Simulation summary

At the AM05+SOC level, MnZr3O in Pm-3m shows a density of states N(E) averaged over approximately E_F ± 0.2 eV of 0.923 states/eV per atom, a max. atomic spin moment m_s of 3.371 μB and a largest magnitude of the atomic orbital moment μ_L of 0.006 μB.
At the r2SCAN level, MoTi2NbB4 in Amm2 (on the lattice of NbW2MoB4) shows a density of states N(E) averaged over approximately E_F ± 0.2 eV of 0.290 states/eV per atom.
At the r2SCAN level, HfNbBN in R3m (on the lattice of HfNbCN) shows a density of states N(E) averaged over approximately E_F ± 0.2 eV of 0.337 states/eV per atom, a ⟨v_F⟩ of 6.011 10⁵ m/s, a direction-averaged Drude plasma frequency of 5.616 eV, an intraband plasma frequency ω_p (E ∥ ab) of 5.703 eV, a ħω_p,c of 5.440 eV and a bulk resistivity × MFP, directional mean of 10.15 10⁻¹⁶ Ω m².
At the r2SCAN+SOC level, Ag2PdY3 in P-3m1 (on the lattice of Y3PdZn2) shows a density of states N(E) averaged over approximately E_F ± 0.2 eV of 0.604 states/eV per atom.
According to LDA, Zn2ScHf in Fm-3m (on the lattice of HfTiZn2) has a density of states N(E) averaged over approximately E_F ± 0.2 eV of 0.920 states/eV per atom and a ⟨v_F⟩ of 2.545 10⁵ m/s.
According to LDA, Hf2GeN in P6_3/mmc (on the lattice of Ti2GeN) has a density of states N(E) averaged over approximately E_F ± 0.2 eV of 0.296 states/eV per atom.
According to HSEsol, TiTa3N4 in P-6m2 (on the lattice of TiMo3N4) has a density of states N(E) averaged over approximately E_F ± 0.2 eV of 0.293 states/eV per atom.
At the HSE06 level, CuAg2GeS4 in I-4 shows a density of states N(E) averaged over approximately E_F ± 0.2 eV of 0.647 states/eV per atom.
At the HSEsol level, AuNi4 in R-3m (remark: doubtful: the cell isn't fully relaxed) shows a density of states N(E) averaged over approximately E_F ± 0.2 eV of 0.449 states/eV per atom, a degree of spin polarisation around E_F of -53.73 % and a max. atomic spin moment m_s of 1.012 μB.
At the HSE06 level, In3ZnBa in I4mm shows a density of states N(E) averaged over approximately E_F ± 0.2 eV of 0.288 states/eV per atom.
According to PBEsol, Ni2AuSn2 in P3m1 (at 12 GPa) has a density of states N(E) averaged over approximately E_F ± 0.2 eV of 0.371 states/eV per atom.
According to r2SCAN, Al3Co2Nb3 in P-62m has a density of states N(E) averaged over approximately E_F ± 0.2 eV of 0.352 states/eV per atom, a degree of spin polarisation around E_F of -5.41 % and a max. atomic spin moment m_s of 1.106 μB.
At the vdW-DF3-opt1 level, Ta2Pb in I4/mmm shows a density of states N(E) averaged over approximately E_F ± 0.2 eV of 0.428 states/eV per atom and a ⟨v_F⟩ of 5.239 10⁵ m/s.
According to r2SCAN+SOC, VW in Fd-3m (+1.5% biaxial strain in the (111) plane) has a density of states N(E) averaged over approximately E_F ± 0.2 eV of 0.907 states/eV per atom, a ⟨v_F⟩ of 4.954 10⁵ m/s, a strain energy of 6.004 meV/atom and a mean biaxial stress (tension positive) of 4.500 GPa.
According to PBEsol, Al3Li2NiY3 in P-62m has a density of states N(E) averaged over approximately E_F ± 0.2 eV of 0.933 states/eV per atom, a degree of spin polarisation around E_F of -4.67 %, a G_VRH of 32.22 GPa, an aggregate Young's modulus Y (VRH) of 81.49 GPa, a c11 of 89.35 GPa and a c12 of 33.11 GPa.
According to PBEsol, CoRhMnSi in F-43m has a density of states N(E) averaged over approximately E_F ± 0.2 eV of 0.277 states/eV per atom, a ⟨v_F⟩ of 5.797 10⁵ m/s, a degree of spin polarisation around E_F of 84.41 %, a G_VRH of 91.52 GPa, an aggregate Young's modulus Y (VRH) of 243.2 GPa and a c11 of 319.8 GPa.
According to r2SCAN+SOC, NbWC in P-3m1 has a density of states N(E) averaged over approximately E_F ± 0.2 eV of 0.379 states/eV per atom.
At the LDA level, CuAuZnPbSe4 in I-4 shows a density of states N(E) averaged over approximately E_F ± 0.2 eV of 0.381 states/eV per atom.
According to rVV10, MoRe2S5Te in P3m1 has a density of states N(E) averaged over approximately E_F ± 0.2 eV of 0.554 states/eV per atom, a degree of spin polarisation around E_F of 16.57 % and a max. atomic spin moment m_s of 0.364 μB.
According to r2SCAN, VSTe in P3m1 has a density of states N(E) averaged over approximately E_F ± 0.2 eV of 0.632 states/eV per atom, a degree of spin polarisation around E_F of 75.25 % and a max. atomic spin moment m_s of 1.538 μB.
At the PBEsol level, CsN2 in I4/mmm (on the lattice of CsO2) shows a density of states N(E) averaged over approximately E_F ± 0.2 eV of 0.559 states/eV per atom, a ⟨v_F⟩ of 4.315 10⁵ m/s, a direction-averaged Drude plasma frequency of 3.815 eV, an intraband plasma frequency ω_p (E ∥ ab) of 3.379 eV, a ħω_p,c of 4.563 eV and a bulk resistivity × MFP, directional mean of 16.73 10⁻¹⁶ Ω m².
At the WC level, InPt in P6_3/mmc shows a density of states N(E) averaged over approximately E_F ± 0.2 eV of 0.330 states/eV per atom and a ⟨v_F⟩ of 8.715 10⁵ m/s.
According to SOGGA, Al3Ru3W2 in P-6m2 (remark: doubtful) has a density of states N(E) averaged over approximately E_F ± 0.2 eV of 0.631 states/eV per atom.
At the LDA level, ZnSc2Nb3 in P4/mmm shows a density of states N(E) averaged over approximately E_F ± 0.2 eV of 1.004 states/eV per atom.
According to HSE06+D3(BJ), δ-Sb2Te (+1.5% biaxial strain in the (10-10) plane) has a density of states N(E) averaged over approximately E_F ± 0.2 eV of 0.065 states/eV per atom, a strain energy of 2.770 meV/atom and a mean biaxial stress (tension positive) of 1.026 GPa.
According to LDA, W3Al in P4/mmm has a density of states N(E) averaged over approximately E_F ± 0.2 eV of 0.802 states/eV per atom and a ⟨v_F⟩ of 4.809 10⁵ m/s.
According to BEEF-vdW, Mg2BaGe2 in I4/mmm (on the lattice of BaMg2Au2) has a density of states N(E) averaged over approximately E_F ± 0.2 eV of 0.583 states/eV per atom.
According to HSE12s+SOC, Lu4NO3 in Pm-3m (on the lattice of Sc4NO3) has a density of states N(E) averaged over approximately E_F ± 0.2 eV of 0.181 states/eV per atom.
At the rVV10 level, ZrTiSe4 in P2/m (-1.5% biaxial strain in the (100) plane) shows a density of states N(E) averaged over approximately E_F ± 0.2 eV of 0.227 states/eV per atom, a strain energy of 4.072 meV/atom and a mean biaxial stress (tension positive) of -1.830 GPa.
At the HISS level, CuY2Mg in P4/mmm shows a density of states N(E) averaged over approximately E_F ± 0.2 eV of 0.490 states/eV per atom and a ⟨v_F⟩ of 5.211 10⁵ m/s.
At the r2SCAN-L level, InAu2Ca in Fm-3m shows a density of states N(E) averaged over approximately E_F ± 0.2 eV of 0.383 states/eV per atom and a ⟨v_F⟩ of 9.358 10⁵ m/s.
According to r2SCAN+SOC, Cu2NiCo in I-4m2 has a density of states N(E) averaged over approximately E_F ± 0.2 eV of 0.905 states/eV per atom, a max. atomic spin moment m_s of 1.906 μB and a largest magnitude of the atomic orbital moment μ_L of 0.076 μB.